First-principles data

Crystal & Case & Theory & Remark & Result \\
\hline
bare TiN(100) & recoil ejection of N from the surface, kick 50° from the outward normal at a random open azimuth to the N atom, which has 5 N-Ti bonds to the surface and is outermost, 0.71 nm² cell at 0 K, one trajectory after a recoil of 12.61 eV & r²SCAN molecular dynamics & - & local moment μ_N (within atomic spheres, t = 68.26 fs) 1.80 μ_B \\
rearranged form of amorphous Si3N4 with F and NH & recoil ejection of N from the surface, kick along the outward normal to the N atom, which has 3 N-Si bonds to the surface and lies 1.35 Å below the highest atom, 1.16 nm² cell at 0 K, one trajectory after a recoil of 11.16 eV & r²SCAN molecular dynamics & a learned potential made the glass & local moment μ_N (within atomic spheres, t = 4.48 fs) 0.00 μ_B; local moment μ_N (within atomic spheres, t = 9.86 fs) 0.00 μ_B; local moment μ_N (within atomic spheres, t = 17.83 fs) 1.32 μ_B; local moment μ_N (within atomic spheres, t = 28.33 fs) 1.65 μ_B; local moment μ_N (within atomic spheres, t = 44.83 fs) 1.84 μ_B \\